- ZnSrP in Pnma, no. 62: r2SCAN ε_2^inter(0.5 eV) 11, ε_2^inter(0.75 eV) 9.4, ε_2^inter(1 eV) 9.6, ε_2^inter(1.25 eV) 7.5, ε_2^inter(1.5 eV) 4.8, ε_2^inter(2 eV) 3.9
- SnAuAgLa in F-43m, no. 216, 197Au Mössbauer spectroscopy: r2SCAN quadrupole splitting (QS) at the Au site 0.00 mm/s
- CmSeI in Pmmn, no. 59: r²SCAN+rVV10 shifted to the HSE06 gap refractive index along the a axis at 589 nm 2.54, b-axis refractive index at 589 nm 2.57, n_c(589 nm) 2.38
- Zn2SrSi2 in I4/mmm, no. 139: r2SCAN L* 76, CIE 1976 a* coordinate 2, b* -3, C*_ab 4